DFT results

| Crystal | Space group | Case | Theory | Remark | Result |
|---|---|---|---|---|---|
| SnSiC2 | P3m1 | Pb substituting for Sn (site 2 of 3), 1 in 9 | SevenNet-0 (machine-learned potential) | - | substitution energy 2.03 eV |
| Ni₃Pt₂Co | - | thin film exposing the (100) face, about 13 Å thick (on the ordered crystal's own axes) | PBE | - | density of electronic states g(E) within roughly 0.2 eV on either side of the Fermi level 1.393 states/eV per atom; spin polarisation of the electronic states near the Fermi level -70.83 %; maximum atom-resolved spin moment 2.047 μB |
| BiSbSeTe₂ | #8 | neutral Sb vacancy (next to 3 Se and 3 Te), 30-atom cell, from the pure elements | PBE+D3(BJ) | - | ΔEf 1.91 eV |
| Zn₅S₄Se | #160 | (112̄0) surface plane, 3.8 Å film | PBEsol | - | surface formation energy 0.38 J/m^2 |
| Cd2Hg2S3Se | R3m | neutral Cd vacancy (next to 1 S and 3 Se), 32-atom cell | PBE | - | mean outward displacement of first-shell atoms from the defect site -0.194 Å; maximum atomic displacement in the host lattice 0.205 Å |
| α-gallium | - | (0 1 0) surface plane, 7.7 Å film | r2SCAN+D3(BJ) | doubtful | density of electronic states g(E) within roughly 0.2 eV on either side of the Fermi level 0.415 states/eV per atom |
| GeSnSSe | #160 | neutral Ge vacancy, 28-atom cell, from the pure elements | PBEsol | doubtful | ΔEf 0.54 eV |
| Ni₃CoSi₈ | #65 | neutral Si vacancy (next to 2 Co, 2 Ni and 6 Si), 24-atom cell, from the pure elements | PET-OMat-S (machine-learned potential) | - | ΔEf 1.61 eV |